Calculations on the Ge wet-etch step modeled by Ge-Ge cleavage of the Ge(OH)₂F-GeH₃ cluster with F⁻(aq) (3 added explicit waters, c(etchant) = 1 mol/L, along the associative path) with PBE0-D3(BJ)/SMD//B3LYP-D4 (remark: this method missed its lab check) yield a Gibbs energy of the third intermediate relative to the separated reactants (with the bond broken and a new group on the center, 25 °C) of 114.1 kJ/mol, a Gibbs energy of the fourth transition state relative to the separated reactants (2 H transfers, 25 °C) of 121.9 kJ/mol and a Gibbs energy of the product complex relative to the separated reactants (25 °C) of 9.0 kJ/mol. With PBE0-D3(BJ)/SMD//B3LYP-D4, we obtain for rupture of the Mo–O bond of MoO₂(OH)-OMoO₂OH (a molecular model of MoO₃) on attack by acetic acid in water (plus 3 explicit H2O, etchant conc. 1 M, route beginning with attachment of the incoming group to the metal) (remark: this method missed its lab check; includes the metal's uptake of water; the metal may hold too few waters; forms with a further bridge, which can be much lower, were left out) a Gibbs energy of the third intermediate relative to the separated reactants (with the bond whole and a new group other than water on the metal, 25 °C) of 36.1 kJ/mol and a Gibbs energy of the product complex relative to the separated reactants (25 °C) of 22.8 kJ/mol. Calculations on the cleavage by F⁻ with NH₄⁺ of the Si–O bond of Si(NH₂)₃–OSiH₃, a silicon oxynitride cluster, in aqueous medium (3 extra explicit H2O, [preassociated etchant] = 1 M, associative mechanism) with r2SCAN-D4/SMD//B3LYP-D4 (remark: this method missed its lab check) yield a Gibbs energy of the third intermediate relative to the separated reactants (adduct, 25 °C) of -32.0 kJ/mol, a Gibbs energy of the fourth transition state relative to the separated reactants (Si-O breaks, 25 °C) of 23.2 kJ/mol and a Gibbs energy of the product complex relative to the separated reactants (25 °C) of -21.0 kJ/mol. With LC-ωPBE-D3(BJ)/SMD//B3LYP-D4, we obtain for the aqueous-phase attack of the HF₂⁻ ion that cleaves the Si–N bond of SiF₃-N(SiH₃)₂ (a cluster representing silicon nitride) (2 added explicit waters, c(etchant) = 1 mol/L, along the associative path) (remark: this method missed its lab check) a Gibbs energy of the third intermediate relative to the separated reactants (adduct, 25 °C) of -61.5 kJ/mol, a Gibbs energy of the fourth transition state relative to the separated reactants (Si-N breaks, 25 °C) of -44.8 kJ/mol and a Gibbs energy of the product complex relative to the separated reactants (25 °C) of -66.0 kJ/mol. With ωB97M-V/SMD//B3LYP-D4, we obtain for the joint attack of HF and H₃O⁺ in water cleaving the Si-O bond in Si(OH)₃-OSi(CH₃)₃, a cluster representing a silylated oxide or low-k film (3 extra explicit H2O, [preassociated etchant] = 1 M, associative mechanism) (remark: this method missed its lab check) a Gibbs energy of the third intermediate relative to the separated reactants (adduct, 25 °C) of 29.3 kJ/mol, a Gibbs energy of the fourth transition state relative to the separated reactants (Si-O breaks, 25 °C) of 34.0 kJ/mol and a Gibbs energy of the product complex relative to the separated reactants (25 °C) of 13.2 kJ/mol. Calculations on Ga-As bond oxidation in an aqueous medium with HO₂⁻ as the oxidant (GaAs represented by a Ga(OH)₂(H₂O)-AsH₂ cluster) (3 additional explicit water molecules, 1 M etchant, stepwise oxidation) with LC-ωPBE-D3(BJ)/SMD//B3LYP-D4 (remark: this method missed its lab check; includes the metal's uptake of water; the metal may hold too few waters) yield a Gibbs energy of the third intermediate relative to the separated reactants (with the bond whole and a new group other than water on the metal after the oxidant has split, 25 °C) of -278.1 kJ/mol and a Gibbs energy of the fourth transition state relative to the separated reactants (Ga-As breaks and 2 H transfers, 25 °C) of -268.7 kJ/mol. With ωB97M-V/C-PCM//B3LYP-D4, we obtain for the aqueous cleavage of the Si-O bond of SiF3-OSn(OH)3 (a cluster model of a silicate of Sn) by F⁻ (3 further explicit waters, etchant at 1 mol/L, associative path) (remark: this method missed its lab check; includes the metal's uptake of water; the metal may hold too few waters; forms with a further bridge, which can be much lower, were left out) a Gibbs energy of the third intermediate relative to the separated reactants (adduct, 25 °C) of -87.8 kJ/mol, a Gibbs energy of the fourth intermediate relative to the separated reactants (adduct, 25 °C) of -84.6 kJ/mol, a Gibbs energy of the fifth transition state relative to the separated reactants (Si-O breaks, 25 °C) of -55.4 kJ/mol and a Gibbs energy of the product complex relative to the separated reactants (25 °C) of -63.1 kJ/mol. Calculations on Si-H cleavage in SiH₂(NH₂)-H + OH⁻ (aq) (model cluster of hydrogen-rich nitride or polysilazane) (3 added explicit waters, c(etchant) = 1 mol/L, along the associative path) with r2SCAN-D4/SMD//B3LYP-D4 (remark: this method missed its lab check) yield a Gibbs energy of the third intermediate relative to the separated reactants (adduct, 25 °C) of 6.0 kJ/mol, a Gibbs energy of the fourth transition state relative to the separated reactants (Si-H breaks, 25 °C) of 32.6 kJ/mol, a Gibbs energy of the fourth intermediate relative to the separated reactants (with the bond broken and a new group on the center, 25 °C) of 0.1 kJ/mol, a Gibbs energy of the fifth transition state relative to the separated reactants (Si-N breaks and 2 H transfers, 25 °C) of 0.1 kJ/mol and a Gibbs energy of the product complex relative to the separated reactants (25 °C) of -84.4 kJ/mol. Calculations on the aqueous-phase attack of the OH⁻ ion that cleaves the Si–N bond of SiF₃-NHSiH₃ (a cluster representing silicon nitride) (6 added explicit waters, c(etchant) = 1 mol/L, along the associative path) with ωB97M-V/C-PCM//B3LYP-D4 (remark: this method missed its lab check) yield a Gibbs energy of the third intermediate relative to the separated reactants (adduct, 25 °C) of -75.6 kJ/mol, a Gibbs energy of the fourth transition state relative to the separated reactants (Si-N breaks, 25 °C) of -65.9 kJ/mol and a Gibbs energy of the product complex relative to the separated reactants (25 °C) of -98.3 kJ/mol. With ωB97M-V/C-PCM//B3LYP-D4, we obtain for the breaking of the Si-N bond by F⁻(aq) in silicon nitride modeled as the cluster SiF₃-NHSi(NH₂)₃ (3 added explicit waters, c(etchant) = 1 mol/L, along the associative path) (remark: this method missed its lab check) a Gibbs energy of the third intermediate relative to the separated reactants (adduct, 25 °C) of 0.0 kJ/mol, a Gibbs energy of the fourth transition state relative to the separated reactants (H transfer, 25 °C) of 17.7 kJ/mol, a Gibbs energy of the fourth intermediate relative to the separated reactants (adduct, 25 °C) of -49.6 kJ/mol, a Gibbs energy of the fifth transition state relative to the separated reactants (Si-N breaks, 25 °C) of -23.1 kJ/mol and a Gibbs energy of the product complex relative to the separated reactants (25 °C) of -51.1 kJ/mol. Calculations on aqueous-phase rupture of the Ta–O linkage in TaO(OH)₂-OTaO(OH)₂, a cluster mimicking Ta₂O₅, by a pair of HF molecules (3 extra explicit H2O, [preassociated etchant] = 1 M, via initial coordination of the entering group to the metal) with ωB97M-V/C-PCM//B3LYP-D4 (remark: this method missed its lab check; includes the metal's uptake of water; the metal may hold too few waters; forms with a further bridge, which can be much lower, were left out) yield a Gibbs energy of the third intermediate relative to the separated reactants (with the bond whole and a new group other than water on the metal, 25 °C) of -201.2 kJ/mol. Calculations on the SiH(NH₂)₂-H + HO₂⁻ reaction in water oxidizing the Si-H bond (cluster model of hydrogen-rich nitride or polysilazane) (3 additional explicit water molecules, 1 M etchant, stepwise oxidation) with LC-ωPBE-D3(BJ)/SMD//B3LYP-D4 (remark: this method missed its lab check) yield a Gibbs energy of the third intermediate relative to the separated reactants (adduct, 25 °C) of -17.1 kJ/mol, a Gibbs energy of the fourth transition state relative to the separated reactants (H-O forms, Si-H breaks, O-O breaks and H transfer, 25 °C) of 76.9 kJ/mol and a Gibbs energy of the product complex relative to the separated reactants (25 °C) of -436.3 kJ/mol.